Calculated properties

GaAlAs2 (P-4m2) doped with tellurium to 3.4×10²⁰ cm⁻³ (1.56% of the arsenic sites) (ordered alloy, periodic array of neutral dopants, at the undoped r2SCAN lattice, no spin-orbit coupling) was studied in TASK on r2SCAN geometries (remark: not checked against measurements), where its energy of the Γ valley above the CBM (undoped) equals 0.161 eV, its dopant-induced change in the offset of the zone-center conduction valley from the band edge equals -0.001 eV, its Γ→M conduction valley energy at fraction 0.94 relative to the conduction band edge (undoped host) equals 0.354 eV and its doping-induced change in the energy of the conduction valley at 0.94 of the way along Γ→M relative to the CBM equals -0.016 eV. Within RPBE on r2SCAN+rVV10 geometries, a polar o-phase (Pca21) Hf0.5Zr0.5O2 (111) layer between two grounded Pt (111) contacts (6 cation planes thick, ordered alloy, fcc Pt strained to fit the film, abrupt single-domain model, polarization counted from cubic fluorite, with 1/2 O added and 1/2 H added for each outermost cation at its top interface, polarized away from the top interface) (remark: not checked against measurements; an electrode reconstructed; an electrode reconstructed in the reference capacitor; includes any change in the interface's reconstruction) is found to have an energy change from the stoichiometric interface relative to O2 and H2 at 0 K, uncorrected of -1.41 eV per OH added. The nitrogen vacancy adjacent to substitutional scandium on the gallium site (V_N–Sc_Ga) in α-gallium nitride (charge +2, spin 1/2, about Cs symmetry, nucleus: Ga with 3 N at 1.88 to 1.90 Å, 3.34 Å from the atom with the most spin, mean of 2 alike) was studied in r2SCAN on HSE06 geometries (remark: the isotropic part lacks core polarization; in a test radical the isotropic part was over 25% off the all-electron value), where its isotropic hyperfine parameter a(⁶⁹Ga) equals 30.0 MHz and its ⁶⁹Ga anisotropic hyperfine parameter b (A∥ = a + 2b) equals 28.3 MHz. Substitutional niobium on the aluminum site (Nb_Al) in rhombohedral aluminum fluoride was studied in G0W0@r2SCAN + r2SCAN relaxation energies (remark: less sure for a partly filled d or f shell; an unsure finite-size correction; the host's gap may be too narrow; not converged with the cell's size; not checked against measurements), where its (+2/+1) thermodynamic transition level above the valence band edge equals 5.35 eV. Within r2SCAN+rVV10, the reaction HCl(g) → HCl(surface, split or whole) on hydroxylated α-Al2O3(1-102), with 4.1 terminal OH and 4.1 bridging OH per nm², after adsorbing 6.6 HCl per nm² (1.22 nm² cell) (remark: not checked against measurements; a rebuilt layer, which a real surface needn't reach; the starting surface has a lower form) is found to have a ΔEr averaged over coverage from 0 to this value of -1.44 eV and an interval-averaged reaction energy (coverage from 4.9/nm² to the current coverage) of -0.41 eV. Within GGA-PBEsol, F diffusion along the Σ17 (530)[001] symmetric tilt grain boundary in bcc W (remark: the same calculation in r2SCAN missed its lab check) is found to have a Q along [001] (formation + migration) of 0.62 eV, a Q along [3-50] (formation + migration) of 1.67 eV, an activation energy in the easiest direction minus the bulk value of -0.42 eV and an activation energy in the easiest direction minus the bulk value, plus the segregation energy of -3.25 eV. the nitrogen vacancy near the interface between hexagonal BN and monolayer WSe2 (1.9 Å into the h-BN from interface 1, at a site bonded to 3 B) was studied in HSE06+D3(BJ) (remark: one site in one model), where its spin-only total magnetic moment of the supercell, charge state +1 equals 0.00 μ_B and its minimum B–B distance across the vacancy (q = +1) equals 2.46 angstrom. CCHCHCHC on Al-terminated D0₂₃-ZrAl3(110) was studied in rev-vdW-DF2, where its shortest interfacial C–Al bond, adsorbate C to surface Al equals 1.93 angstrom, its shortest interfacial C–Zr bond, adsorbate C to surface Zr equals 2.33 angstrom, its d_max(C-C) within the adsorbate equals 1.44 angstrom and its longest C-H bond length in the adsorbate equals 1.10 angstrom. A surface Si atom (bonded to Si and 2 Ge, and to C of the adsorbate; 2.0 Å below the adsorbate-free surface's top heavy atom) beside reacted AlMe2Cl (split into CH3AlCl2 (with Cl from the slab, on Cl) and CH3 (on Si)) on chlorine-passivated Si0.5Ge0.5(100)-2×1 surface (one Cl on each dimer atom) (coverage 0.82 per nm²) was studied in HSE06 ΔSCF on r2SCAN+rVV10 geometries (remark: its lab check passed, but had no case like this; one random arrangement of the alloy; other products may be lower), where its BE(Si 2p3/2) relative to E_vac of the surface prior to adsorption (single-line experimental calibration) equals 105.44 eV and its binding energy offset of the silicon 2p3/2 photoemission peak from the substrate's own peak equals 0.01 eV. Within r2SCAN+rVV10, the band of the symmetric C-H stretch of CH3 bonded to C (2 modes per cell) at the reacting site before the step N-Hf(NH2)(NEtMe)2* + NH3 → N-Hf(NH2)2(NEtMe)* + HNEtMe (earlier: Hf(NEtMe)4 binds at N-H and loses NEtMe as HNEtMe, then NH3 replaces the grafted group's NEtMe with NH2, releasing HNEtMe) on β-Si3N4(0001) with 6.0 NH2 and 6.0 NH per nm² (1.5 nm² cell) (remark: such values missed their lab check in r2SCAN+rVV10) is found to have a harmonic wavenumber of the lowest mode in the band of 2999 1/cm and a harmonic vibrational frequency of the band's highest mode of 3006 1/cm. Within HSE06, a Si dangling bond with N_3 back-bonding and an added S, near the SiO2-on-Si3N4 interface (6.8 Å into the amorphous Si3N4 from interface 1) (remark: one site in one model; the site was built around H, so may be tight; a lower structure may be missing; the passivant also bonds to other atoms; not checked against measurements) is found to have a detachment energy of sulfur as a free atom, with the charge state staying at +1 of 2.12 eV, a detachment energy of sulfur as a free atom, with the charge state staying at -1 of 4.52 eV, a detachment energy of sulfur as a free atom when the Fermi level lies at midgap of amorphous Si3N4 of 2.12 eV and a dissociation energy for release of a free S atom, EF = E_CBM of a-Si3N4 of 7.26 eV. Au on Si's site with added H near the interface of SiO2 on Si(001) (3.6 Å into the Si from interface 1) was studied in HSE06 (remark: one site in one model; not checked against measurements), where its 0/-1 CTL with respect to the VBM of Si equals 0.84 eV. A nitrogen interstitial defect adjacent to substitutional tin on the hafnium site (N_i–Sn_Hf) in monoclinic hafnium oxide (charge 0, spin 1/2, about C1 symmetry, nucleus: N with 1 O at 1.32 Å, 1 Sn at 2.09 Å and 2 Hf at 2.25 to 2.41 Å, part of the defect and with the most spin) was studied in PBEsol on HSE06 geometries (remark: the sign means little, as η is near 1), where its ¹⁴N nuclear quadrupole coupling constant equals 3.79 MHz. the Ge-H cleavage step GeH3-H + HF + H3O⁺ in water (3 further explicit waters, etchant at 1 mol/L, its parts already together, direct path with no adduct) was studied in r2SCAN-D4/SMD//B3LYP-D4 (remark: this method missed its lab check), where its ΔGRC relative to isolated reactants (T = 25 °C) equals 26.6 kJ mol⁻¹, its free energy barrier measured from the isolated reactants at 25 °C for forming Ge–F and breaking Ge–H with 3 H transfers equals 119.9 kJ mol⁻¹ and its relative Gibbs energy of the post-reaction complex (25 °C, separated reactants as zero) equals 14.6 kJ mol⁻¹. Within LAK on r2SCAN geometries, an In atom (with a share of the trapped electrons; neighbours O at 2.12, 2.19, 2.24 and 2.30 Å; nearest metal Zn at 2.99 Å; 5.56 Å from the defect) at interstitial H (charge -1; as a hydroxyl; nearest metals In at 2.4 Å, Ga at 2.5 Å, In at 2.5 Å, In at 2.6 Å and Zn at 2.7 Å) in a-In–Ga–Zn–O with cation ratio In:Ga:Zn = 4:1:1 (remark: such values missed their lab check, which had only other elements; a learned potential made the glass; it may ionize in a larger cell; metals trap two of the electrons, and in HSE06 such forms are almost never as stable as charge +1; includes a lasting rearrangement of the glass) is found to have a ¹¹⁵In NQCC (C_Q) of 285 MHz and a η (EFG) of 0.41. An O atom (bonded to 2 Ga and 1 Zn at 1.83 to 1.99 Å) (the higher in coupling of 2 such) in a-Ga-Zn-O (cation ratio Ga:Zn = 2:1) (defect-free, quenched sample 4) was studied in HSE06 on r2SCAN geometries (remark: such values missed their lab check; a learned potential made the glass), where its ¹⁷O quadrupolar coupling constant C_Q equals 5.74 MHz. Within DD-r2SCAN, substitutional yttrium on the germanium site (Y_Ge) in alpha-quartz germanium dioxide in No. 152 (net spin 1 μB at charge +2 and 2 μB at charge +1) (remark: it has rearranged away from the named sites; the same atoms are lower as another defect; the spin is unsure; may be a broken-symmetry spin state) is found to have a ΔQ (+2/+1) of 3.25 amu^½ Å and a maximum ionic displacement between the +2 and +1 charge states of 0.27 angstrom. The reaction F* + H* → HF(g) (recombinative desorption) at the two atoms of one dimer (Ge-F and Ge-H) on otherwise clean germanium (001)-(2×1) surface (2.56 nm² cell) was studied in r2SCAN+rVV10 (remark: not checked against measurements), where its reaction energy including product desorption equals 1.63 eV, its surface reaction energy excluding product desorption equals 1.34 eV and its desorption energy of the gas-phase product equals 0.29 eV. the gas-phase ligand exchange Ti(CH3)CpCl2 + Al(CH3)3 → Ti(CH3)2CpCl + Al(CH3)2Cl was studied in r2SCAN-D4//ωB97X-D3(BJ) (remark: not checked against measurements), where its H(products) − H(reactants) at 298 K equals 17.4 kJ mol⁻¹. Within r²SCAN, InAs (F-43m) with Pb replacing 3.12% of the In atoms (5.6×10²⁰ cm⁻³) (periodic array of neutral dopants, at the undoped r2SCAN+rVV10 lattice, no spin-orbit coupling) (remark: not checked against measurements) is found to have a calculated host Eg without dopants of 0.128 eV. Substitutional Ge on the Sb site at the Ga-core 90° Shockley partial in gallium antimonide in No. 216 (Burgers vector 1/6⟨112⟩, line along ⟨110⟩, glide plane (111), core structure: glide set, with the double-period reconstruction, one defect per 17.3 Å of line) was studied in r²SCAN, where its nearest-neighbor distance of Ge at the dislocation core, charge state -1 equals 2.47 angstrom, its Löwdin Q(Ge), core site, charge state -1 equals -0.09 e, its separation between the most favourable binding site and the centre of the dislocation core in charge state -1 equals 5.0 angstrom and its ΔV/V (Voronoi) of its most favorable site in the clean core (q = -1) equals 1.5 %. Within HSE06, a C dangling bond (backed by three Si, a C adatom over a second-layer C) near the interface of nitrided SiO2 on the polar faces of 4H-SiC (0.5 Å into the amorphous SiO2 from interface 1, the Si face, (0001), of 4H-SiC against nitrided SiO2, total charge +1, reaction: C-H → bare C + H in a nearby bond) (remark: one path at one site in one model; the bonds that change differ from those named; an end point may not be fully relaxed; the path dips below its end; this method missed its lab check) is found to have an energy of the final state relative to the neutral passivated site alone and a hole at the valence edge of 4H-SiC of 2.31 eV. Within r2SCAN on HSE06 geometries, Cu on Zn's site next to Li on Zn's site in wurtzite ZnO in P63mc (charge 0, spin 1, about Cs symmetry, nucleus: O with 1 Cu at 1.92 Å and 3 Zn at 1.98 to 2.00 Å, 1.92 Å from the atom with the most spin) (remark: in a test radical the isotropic part was over 25% off the all-electron value) is found to have a ¹⁷O hyperfine coupling (Axx + Ayy + Azz)/3 of -8.73 MHz and a uniaxial hyperfine constant b of the oxygen-17 nucleus (A∥ = a + 2b) of 4.49 MHz. Within HSE06, substitutional Cu on an Ga site near the amorphous Al2O3/amorphous InGaZnO4 interface (0.5 Å into the amorphous InGaZnO4 from interface 2, at a site bonded to 5 O) (remark: one site in one model; one charge is only metastable; the glass itself may hold the carrier) is found to have a Fermi level above the amorphous InGaZnO4 VBM at which charge states -1 and -2 have equal formation energy of 3.16 eV, a conduction band minimum of amorphous InGaZnO4 minus the (-1/-2) charge transition level of -0.54 eV, a Fermi level above the amorphous Al2O3 VBM at which charge states -1 and -2 have equal formation energy of 3.04 eV and a conduction band minimum of amorphous Al2O3 minus the (-1/-2) charge transition level of 2.40 eV. The zirconium vacancy adjacent to substitutional phosphorus on the silicon site (V_Zr–P_Si) in zircon (ZrSiO4) (charge 0, spin 1/2, about C1 symmetry, nucleus: O with 1 Si at 1.61 Å and 2 Zr at 2.15 to 2.28 Å, 2.75 Å from the atom with the most spin) was studied in HSE06 (remark: this charge is never the stable one), where its ¹⁷O hyperfine coupling (Axx + Ayy + Azz)/3 equals -1.35 MHz, its uniaxial hyperfine constant b of the oxygen-17 nucleus (A∥ = a + 2b) equals -4.11 MHz, its ¹⁷O quadrupolar coupling constant CQ equals -2.77 MHz, its quadrupole asymmetry parameter equals 0.84, its Voronoi spin population of the atom equals 0.021 electrons and its local p-channel spin population (PAW-sphere projection) equals 0.019 electrons. the aqueous cleavage of the Si-H bond of SiH-H on an edge of a ten-atom cage cut from silicon and capped with H, as on a (100) face (a cluster model of silicon) by HF with H3O⁺ (3 further explicit waters, etchant at 1 mol/L, its parts already together, direct path with no adduct) was studied in r2SCAN-D4/SMD//B3LYP-D4 (remark: this method missed its lab check), where its largest free energy barrier at 25 °C measured from the reactants or any preceding minimum equals 91.7 kJ mol⁻¹ and its log10 of the pseudo-first-order Eyring rate constant per bond in s⁻¹ at 25 °C and 1 mol/L preassociated etchant equals -3.3. Within r2SCAN ΔSCF on r2SCAN+rVV10 geometries, a surface Ta atom (bonded to 5 N, and to C of the adsorbate; 0.6 Å below the adsorbate-free surface's top heavy atom; one of 2 alike) beside intact adsorbed CoCp2 on clean c-TaN(100) with a distorted structure (coverage 0.65 per nm²) (remark: its lab check passed, but had no case like this; the thin slab distorts; the surface is metastable, as it has a lower form; partly dissociated, with a bond stretched by over 18%; the slab is probably too thin, so it may be 0.4 eV off) is found to have a binding energy offset of the tantalum 4f7/2 photoemission peak from the substrate's own peak of -0.20 eV, an initial-state contribution to the substrate-referenced tantalum 4f7/2 binding-energy shift of -0.28 eV and a relaxation contribution to the Ta 4f7/2 chemical shift with respect to the substrate peak of 0.08 eV. H3PO4-mediated Si–O bond scission in the SiO2 model cluster Si(OH)2F-OSiH3 in water (1 further explicit water, etchant at 1 mol/L, associative path) was studied in ωB97M-V/SMD//B3LYP-D4 (remark: this method missed its lab check), where its largest free energy barrier at 25 °C measured from the reactants or any preceding minimum equals 57.5 kJ mol⁻¹, its log10 of the Eyring rate constant per bond (s⁻¹) at 25 °C and 1 M etchant equals 2.7 and its log10 k_Eyring (second order, per bond, k in L mol⁻¹ s⁻¹, dilute limit, 25 °C) equals 2.7. Within RPBE on r2SCAN geometries, substitutional Be on the Ta site in amorphous Ru37Ta37N26 (mean over sites) (remark: not checked against measurements; a learned potential made the glass; only 1 site gave a value; sites were chosen for an easy hop of the host's atom) is found to have an energy barrier for hopping into an adjacent Ta vacancy of 0.12 eV. An ordered monolayer of the thiol C6H6S (R-SH → RS* + H*, R = phenyl, H* on a surface anion) on pristine (010) surface of β-Ga2O3 (1.46 molecules per nm², 1 per cell) was studied in rev-vdW-DF2 (remark: not checked against measurements; the uncoated surface has a lower, rebuilt form), where its reaction energy per molecule relative to the uncoated surface and gas-phase molecules (negative = favorable) equals -2.85 eV and its SAM formation energy per area vs the unfunctionalized surface and gas-phase precursor (favorable when negative) equals -4.1 eV/nm². Within r2SCAN+rVV10//rev-vdW-DF2, the reaction Sc(acac)3* → Sc(CH3C(O)CHC(CH2)O)(acac)2* + H* on Al/Sc-terminated Al3Sc(111) precovered with 10.3 Sc per nm² (2.03 nm² cell, acac: acetylacetonate) (remark: the same calculation in rev-vdW-DF2 missed its lab check on clean surfaces' barriers; the surface itself rearranges) is found to have a transition-state energy relative to the gas-phase reactant of -11.53 eV. Within harmonic transition-state theory on RPBE//rev-vdW-DF2, the reaction Rh(CH2CHCH2)(CO)2* → Rh(CH2CCH2)(CO)2* + H* on Si-terminated MnP-type RhSi(011) (axes b < a < c) precovered with 12.6 Si per nm² (1.58 nm² cell) (remark: the barrier may be too high, as the path starts above the reactants' lowest state; the search may have missed a lower arrangement of the layer; may be too fast, as any rise to the separated fragments isn't counted) is found to have a common logarithm of the reaction probability per molecule striking the surface from the gas at 300 °C of -17.1.